compound	case	method	remark	defect-induced Δ(E_band − EF) in cation plane 7 [eV]	defect-induced Δ(E_band − EF) in cation plane 8 [eV]
(001)-oriented polar orthorhombic Hf₀.₅Zr₀.₅O₂ (space group Pca2_1) between short-circuited (110)-oriented molybdenum electrodes	film of 8 cation layers, cation-ordered alloy, lattice-matched bcc Mo, sharp interfaces and a single domain, cubic fluorite as the P = 0 reference, upward polarization, one extra O atom between bottom-counted cation planes 3 and 4, areal density (1/79) Å⁻², no net charge in the cell, plane numbering starting at the interface P points away from	r2SCAN+rVV10	not checked against measurements	-0.01	0.00
RuAl(110)/Pca2_1-ZrO₂(001)/RuAl(110) heterostructure under short-circuit boundary conditions	8 cation planes thick, CsCl-type RuAl strained to fit the film, abrupt single-domain model, polarization counted from cubic fluorite, polarized from bottom to top, with one O moved from the film's outermost layer into the electrode at the bottom interface, one per 80 Å², neutral cell, planes counted from the interface that the polarization points away from	r2SCAN+rVV10	not checked against measurements	-0.01	0.00